DFT results

Compound; Theory; Formation energy with the atom's chemical potential taken in crystalline Si [eV]; Hopping barrier [eV]
Si jump along Si³⁺ → Si³⁺ → O in Si(001)/SiO2 interface model B (entry no. 2, Si-Si bond length of 2.26 Å, Si-O-Si bond angle of 125°); r2SCAN (CP2K, on a learned potential's structure); 4.40; 0.337